Simulation summary

orthorhombic MgS (Pmmn) | M08-HX | computed VBM–CBM gap 6.23 eV
antiperovskite Ti3InN, uniaxially strained by +1.5% along [001] | SG4 (remark: without LO-TO splitting) | ω_max(Γ) 616 1/cm
tetragonal MnFeAl2 (P4/mmm), -1% equibiaxial strain in (100) | MACE-MPA-0 (machine-learned potential) | atomic volume 12.4 Å³/atom
trigonal MgCd2S3 (P3m1), under biaxial strain of +3.6% in the (0001) plane, other dimensions fixed | WC | directionally averaged hole effective mass (harmonic mean) 0.457 m0
orthorhombic Nb (Fddd) | GAM | DOS near E_F (about ±0.2 eV) 1.226 states/eV per atom | mean Fermi speed 4.766 10⁵ m/s
tetragonal CaTa2O6 (P4/mmm) | r2SCAN meta-GGA | crystal density 6.851 g cm⁻³ | mean nearest-neighbour distance 2.034 Å | unit-cell edge length a 3.910 Å | c-axis length 7.894 Å | average nearest-neighbor distance at the 12-coordinate Ca site 2.688 Å
orthorhombic Pd3Pt5 (Amm2) | EAM (force field) | atomic volume 15.0 Å³/atom
monoclinic ordered PbS0.25Se0.5Te0.25 (P2/m), -1.6% equibiaxial strain in (001) | PET-OMat-S (machine-learned potential) | lowest ω_opt(Γ) (< 0 if imaginary) -49.65 1/cm
tetragonal ZnIn2SiP4 (I-42m) | HSE06 hybrid DFT | computed minimum direct band gap 2.300 eV
rhombohedral GeSb2S4 (R-3m), -3% equibiaxial strain in (0001) | r2SCAN+rVV10 | energy difference ΔE with respect to the unstrained lattice 16.33 meV/atom | mean in-plane stress σ_∥ (positive = tensile) -3.914 GPa
monoclinic Al3PAsSb (Cm), external pressure of 1 GPa | r2SCAN meta-GGA | lowest ω_opt(Γ) (< 0 if imaginary) 83.10 1/cm | directionally averaged lattice thermal conductivity κ_L at 300 K 38.00 W/mK | average lattice thermal conductivity of the isotopically pure crystal at 300 K 38.58 W/mK
rhombohedral Be3CdSeTe3 (R3m), using the Be3ZnSeTe3 cell parameters | GGA-PBEsol (remark: doubtful) | average ε_∞ 7.841 | direction-averaged n(0) 2.800
triclinic ordered Al0.5Ga1.5Te3 (P1) | r2SCAN meta-GGA | m_e* 0.24 m0
orthorhombic SiC (Pnnm) | TASK | computed VBM–CBM gap 0.63 eV; vs expt.: SiC (4H, P63mc): band gap = 3.2 eV (indirect)
wurtzite-stannite Cu2CdSiSe4, uniaxially strained by -1% along [100] | HSE06 hybrid DFT | largest Si–ligand distance in the first coordination shell 2.295 Å | mean lateral strain ε_lat 0.315 %
rhombohedral ordered K0.5Na0.5PbBr3 (R3), uniaxially strained by +0.8% along [1-100] | r2SCAN meta-GGA | static ε_r 18.7
CdGaSbS (R3m) | DFT-LDA | atomic volume 25.7 Å³/atom
monoclinic Ca2Nb2O7 (C2/m) | GGA-PBEsol | θ_D^el 382.6 K
monoclinic Na2In2OSe3 (C2) | HISS | θ_D^el 184.7 K
rhombohedral K3Ag3Bi2 (R-3m) | GGA-PBEsol (remark: doubtful) | directionally averaged hole effective mass (harmonic mean) 0.472 m0
monoclinic ordered Ba0.5Sr1.5MgP2 (Cm) | GW (G₀W₀@r2SCAN) | computed minimum direct band gap 2.217 eV
trigonal CsCdTlCl6 (P312) | GGA-PBEsol | atomic volume 33.9 Å³/atom
rock-salt LiF | GGA-PBEsol | unit-cell edge length a 4.003 Å | crystal density 2.686 g cm⁻³ | mean nearest-neighbour distance 2.001 Å | d_min(Li–first shell) 2.001 Å | largest Li–ligand distance in the first coordination shell 2.001 Å; vs expt.: a = 4.02 Å, density = 2.6 g/cm³ (single crystal, 293 K)
GaSb3Se4Te2 (R3m), -0.8% biaxial strain in the (0001) plane | rev-vdW-DF2 | DOS near E_F (about ±0.2 eV) 0.106 states/eV per atom